Crystal	System	Method	Remark	Reaction barrier from the adsorbed state [eV]
amorphous SiO2 with 4.1 OH per nm²	reaction MoF6 → MoF5* + F* at a full inhibitor layer of bis(dimethylamino)dimethylsilane (bound by SiMe2(NMe2)2 + H* → SiC4H12N* + C2H7N; 2.1 per nm²), less one molecule per cell,, 1.45 nm² cell	rev-vdW-DF2//r2SCAN+rVV10	not checked against measurements; its electronic state is in doubt; one patch of a glass that a learned potential made; the reference layer relaxed to a lower form; the slab has a lower form	1.83